First-principles data

Q: What does LAK on r²SCAN geometries give for an O atom (bonded to 1 In and 3 Zn; 3.09 Å from the defect) at two interstitial H from a split H2 (charge 0; as one H on metal and a hydroxyl; the metals nearest to either H are Zn at 1.7 Å, Zn at 1.8 Å, In at 2.7 Å, Zn at 2.7 Å and Zn at 2.7 Å) in amorphous In-Ga-Zn oxide (In:Ga:Zn = 5:1:6) (remark: such values missed their lab check; a learned potential made the glass; the sign means little, as η is near 1)?
A: The ¹⁷O QCC (C_Q) is 2.58 MHz.

Q: What does LAK on r²SCAN geometries give for an O atom (bonded to 4 In; 3.28 Å from the defect) at an O vacancy (charge +2; the missing O was bonded to 4 In; nearest metals In at 2.1 Å, In at 2.3 Å, In at 2.5 Å, In at 2.6 Å and In at 3.3 Å) in amorphous In-Zn oxide (In:Zn = 2:1) (remark: such values missed their lab check; a learned potential made the glass)?
A: The ¹⁷O QCC (C_Q) is 2.07 MHz.

Q: What does r²SCAN give for an O atom (bonded to 1 Ga and 2 Zn; 3.42 Å from the defect) at an O vacancy with one H 3.9 Å away (charge -1; as H on metal; the missing O was bonded to 3 Ga; the metals nearest to the vacant site are Ga at 1.3 Å, Ga at 1.5 Å, Zn at 1.8 Å, Zn at 3.2 Å and Zn at 3.3 Å) in amorphous oxide of Ga and Zn in the atomic ratio 1:1 (remark: such values missed their lab check; a learned potential made the glass; metals trap two of the electrons)?
A: The ¹⁷O QCC (C_Q) is 3.83 MHz and the quadrupolar asymmetry is 0.51.

Task: estimate the r²SCAN result for an O atom (bonded to 1 Ga and 4 Zn; to 1 Ga and 3 Zn without the defect; 3.39 Å from the defect) at an O vacancy holding one H (charge -1; as H on metal; the missing O was bonded to 1 Ga and 2 Zn; nearest metals Zn at 1.4 Å, Ga at 1.8 Å, Zn at 2.0 Å, Zn at 3.4 Å and In at 3.6 Å) in amorphous In-Ga-Zn oxide (In:Ga:Zn = 1:1:4) (remark: such values missed their lab check; a learned potential made the glass; it may ionize in a larger cell; metals trap two of the electrons, and in HSE06 such forms are almost never as stable as charge +1).
Answer: ¹⁷O QCC (C_Q) 3.14 MHz and quadrupolar asymmetry 0.34

Task: estimate the LAK on r²SCAN geometries result for an O atom (bonded to 1 In, 1 Ga and 2 Zn; 3.03 Å from the defect) at interstitial H (charge -1; as a hydroxyl; nearest metals Zn at 2.3 Å, Zn at 2.4 Å, In at 2.5 Å, Zn at 2.7 Å and Ga at 2.8 Å) in amorphous indium gallium zinc oxide with an atomic ratio of In:Ga:Zn = 5:1:3 (remark: such values missed their lab check; a learned potential made the glass; the structure isn't a minimum in HSE06; it may ionize in a larger cell; metals trap two of the electrons, and in HSE06 such forms are almost never as stable as charge +1; includes a lasting rearrangement of the glass).
Answer: ¹⁷O QCC (C_Q) -2.30 MHz

Task: estimate the HSE06 on r²SCAN geometries result for an O atom (bonded to 3 In and 1 Zn; 3.08 Å from the defect) at an O vacancy (charge +2; the missing O was bonded to 3 In; nearest metals In at 2.2 Å, In at 2.5 Å, In at 3.1 Å, Ga at 3.5 Å and In at 3.5 Å) in amorphous indium gallium zinc oxide with an atomic ratio of In:Ga:Zn = 3:1:1 (remark: such values missed their lab check; a learned potential made the glass).
Answer: ¹⁷O QCC (C_Q) 2.15 MHz

Q: What does HSE06 on r²SCAN geometries give for an O atom (bonded to 2 In, 1 Ga and 1 Zn; 3.95 Å from the defect) at an O vacancy (charge +2; the missing O was bonded to 1 In, 1 Ga and 1 Zn; nearest metals Zn at 2.7 Å, Zn at 2.7 Å, Ga at 2.8 Å, In at 3.1 Å and Ga at 3.6 Å) in amorphous indium gallium zinc oxide with an atomic ratio of In:Ga:Zn = 2:1:2 (remark: such values missed their lab check; a learned potential made the glass; includes a lasting rearrangement of the glass)?
A: The ¹⁷O QCC (C_Q) is -2.19 MHz.

Task: estimate the r²SCAN result for an O atom (bonded to 4 In; 3.38 Å from the defect) at interstitial H (charge +1; as a hydroxyl; nearest metals In at 2.3 Å, In at 2.6 Å, In at 2.7 Å, In at 2.7 Å and Ga at 3.0 Å) in amorphous oxide of In and Ga in the atomic ratio 2:1 (remark: such values missed their lab check; a learned potential made the glass).
Answer: ¹⁷O QCC (C_Q) 1.89 MHz and quadrupolar asymmetry 0.31